We ran SevenNet-0 (machine-learned potential) on Ti3Ni3GeSi2 in Imm2 and found that its Voigt–Reuss–Hill shear modulus is 40.30 GPa, its polycrystalline Young's modulus (Hill) is 110.9 GPa, its polycrystalline Poisson's ratio ν (Hill average) is 0.376, its longitudinal sound speed in the polycrystalline material is 6.014 km/s, its aggregate shear-wave velocity VS is 2.679 km/s and its Debye temperature from elastic wave velocities is 367.1 K.